Calculated properties

r2SCAN+rVV10 predicts that CO(ads) on surface-fluorinated monoclinic-phase ZrO2(-111) with 18.0 F per 100 Å² (intact molecule, surface coverage 0.75 nm^-2) (remark: the surface is metastable, as it has a lower form) has a deformation energy of the surface of 0.17 eV, a deformation energy of the adsorbate of 0.00 eV, an interaction energy of the deformed adsorbate and surface of -0.56 eV, a nonlocal dispersion term of the adsorption energy of -0.15 eV, a zero-point energy change on adsorption of 0.06 eV and a highest harmonic wavenumber of the adsorbate of 2250 cm-1. RPBE//rev-vdW-DF2 gives the reaction Ti(NH2)(Cp)* → TiCp(NH)* + H* on N/Ti-terminated TiN(100) an activation barrier from the adsorbed reactant of 1.08 eV.